DFT results

PBEsol on HSE06 geometries run on wurtzite gallium nitride, Li-Fe pair (Li_Ga–Fe_Ga), charge +1, spin 3, about Cs symmetry, nucleus: Ga with 4 N at 1.93 to 1.95 Å, 4.54 Å from the atom with the most spin, mean of 2 alike (remark: may be spin-contaminated; not a gapped ground state in this method; the isotropic part lacks core polarization) finished: gallium-69 contact hyperfine constant = -12.1 MHz, ⁶⁹Ga anisotropic hyperfine parameter b (A∥ = a + 2b) = 0.45 MHz
one-shot HSE06 on r2SCAN+rVV10 orbitals and geometries run on isolated slab with 6 metal-atom layers built from bulk ferroelectric Pca21 HfO2 in the (100) orientation, polar axis c, 1×2 cell, bare, doped with 1 La for Hf and 1 F for O per 51 Å² cell, dopants in the middle layers (remark: not checked against measurements) finished: lanthanum dissolution energy (hexagonal La2O3 + HF in, monoclinic HfO2 + H2O out) = -0.112 eV per La